DFT results

Compound	Space group	Method	Frequency of the lowest Γ-point optical mode [cm⁻¹]
α-Fe2O3	-	r²SCAN+U	174
CsGdO3Zn	Cmcm, no. 63	r²SCAN	23